Computed values

With PBEsol, we obtain for the band of the wag of SiH2 bonded to two Si (mixed with the twist of SiH2 bonded to two Si; one mode per cell) at the reacting site after the step Si2H6(g) → Si2H5* + H* (at the two atoms of one dimer (bare Si and bare Si)) on Si (001) (2×1 phase, H-capped elsewhere) (2.4 nm² cell) (remark: the product may have lower forms) a harmonic wavenumber of 653 cm⁻¹. Calculations on the band of the Si-N stretch of NH2 bonded to Si (mixed with the motion of the slab's own bonds; one mode per cell) at the reacting site after the step N-H* + Hf(NEtMe)4 → N-Hf(NEtMe)3* + HNEtMe on (101)-oriented alpha-cristobalite SiO2 with 4.9 surface NH2 sites per nm² (1.6 nm² cell) with PBEsol (remark: such values missed their lab check in r2SCAN+rVV10; one of several forms of this termination; the product may have lower forms) yield a harmonic wavenumber of 902 cm⁻¹.